Within DFT (r2SCAN), Re-doped In2O3 (Ia-3, 9.5×10²⁰ cm⁻³, 3.12% of In sites substituted) (periodic array of neutral dopants, site beside 6 O, at the undoped r2SCAN lattice, site symmetry -3, no spin-orbit coupling) (remark: not checked against measurements) is found to have a magnetic moment per dopant of 3 μB, a magnetic moment on Re of 2.37 μB and a magnetic moment on Re's neighbors of 0.16 μB.